bare TiSi2 (001) substrate (C54 phase), Hf atom (bonded to 4 I, and to 2 Si and 2 Ti of the surface) of intact adsorbed HfI4, coverage 0.64 per nm² | r²SCAN ΔSCF on r²SCAN+rVV10 geometries (remark: its lab check passed, but had no case like this; the thin slab distorts; the surface is metastable, as it has a lower form; its calibration, in a metal, may not carry over; less sure for a transition metal in a compound) | core-level Hf 4f7/2 binding energy (from the Fermi level, calibrated to one measured line) 15.15 eV
substitutional chlorine impurity (Cl_O) in amorphous In-Ga-Zn-O of composition In:Ga:Zn = 2:1:1, Fermi level at the conduction band minimum, against ½Cl2 and ½O2 | HSE06 (remark: a learned potential made the glass; not checked against measurements; some of its traps are shallow in r2SCAN, and may ionise in a larger cell) | standard deviation over sites of the formation energy (charge -1) 0.60 eV